DFT results

HfZr2PtAu2Al3 (Amm2) (-4.5% biaxial strain in the (001) plane) was studied in optB88-vdW, where its D(E) averaged from about 0.2 eV below to about 0.2 eV above EF equals 0.382 states/eV per atom, its elastic strain energy equals 57.87 meV per atom and its average of the two in-plane principal stresses (tension taken as positive) equals -11.65 GPa.
PbGe₃Te₄ (R3m) (at 2 GPa) was studied in QSGW, where its computed bandgap energy equals 0.83 eV.
Ta3RhFe2Al3 (P-62m) (on the lattice of Hf3RhFe2Al3) was studied in DFT-PBEsol, where its bulk modulus B0 equals 148 GPa.
Within SevenNet-l3i5 (machine-learned potential), CoAg₂Sr₂O₂Se₂ (I4/mmm) is found to have an elastic constant C44 of 25.98 GPa, a ν_VRH of 0.304, a longitudinal sound velocity vl (polycrystalline) of 3.999 km/s, a vt (polycrystal) of 2.123 km/s and an elastic Debye temperature θD of 266.3 K.
Hf3Pd2Al3 (P-62m) (-3% uniaxial strain along [1-100]) was studied in DFT-PBEsol, where its mean atomic volume equals 17.9 Å³/atom.
Within vdW-DF2, molybdenum diselenide (C2/m) (+1.5% biaxial strain in the (100) plane) is found to have a mean atomic volume of 24.1 Å³/atom.
Cd₃CrTe₄ (P4̄3m) was studied in DFT (r2SCAN), where its D(E) averaged from about 0.2 eV below to about 0.2 eV above EF equals 0.667 states/eV per atom, its spin polarization P close to the Fermi level equals 100 % and its maximum spin magnetic moment on a single atom equals 3.588 μ_B.
Within rVV10, carbon diselenide (P3̄m1) is found to have an enthalpy of formation of 1.40 eV atom⁻¹.
PbCoRhTi (F4̄3m) was studied in DFT (r2SCAN) (remark: not the ground state), where its mass density equals 11.00 g cm⁻³, its mean nearest-neighbour (NN) spacing equals 2.734 Å, its lattice parameter a equals 6.314 Å and its average Pb-site bond length (8 nearest neighbors) equals 2.734 Å.
Within GAM, MnFe5PtCo (Amm2) is found to have a net magnetic moment μ of 2.51 μB per atom.
Within DFT (r2SCAN), Pd₄AuLu (F4̄3m) is found to have an enthalpy of formation of -0.59 eV atom⁻¹.
CoZr₃Hf₃Sb₂ (P6̄2m) was studied in rSCAN, where its D(E) averaged from about 0.2 eV below to about 0.2 eV above EF equals 0.715 states/eV per atom.
Within DFT (LDA), Sn₂InAg₈ (C2/m) is found to have a mean atomic volume of 17.8 Å³/atom.
Within hybrid DFT (HSE06), ordered W₀.₇₅Mo₀.₂₅O₃ (I4mm) (at 3 GPa) is found to have a lattice parameter a of 7.445 Å, a unit-cell parameter c of 7.875 Å, a mass density of 6.388 g cm⁻³, a mean nearest-neighbour (NN) spacing of 1.803 Å, a shortest Mo–neighbor distance in the first coordination shell of 1.701 Å and a d_max from Mo to its first coordination shell of 1.876 Å.
Within MACE-MPA-0 (machine-learned potential), RuNbK₂O₆ (Fm3̄m) is found to have a frequency of the lowest Γ-point optical mode (negative values denote imaginary frequencies) of 151.6 cm^-1.
Within hybrid DFT (HSE06), barium dititanate (Pnma) is found to have a computed min. direct gap of 4.685 eV.